[r²SCAN] Cu at the Σ13 (510)[001] symmetric tilt grain boundary in bcc Mo, substituting for Mo 3.0 Å from the boundary plane, one solute atom per 0.76 nm² (remark: this method missed its lab check): segregation energy ΔE_seg from a bulk Mo substitutional site (negative if bound) = -0.25 eV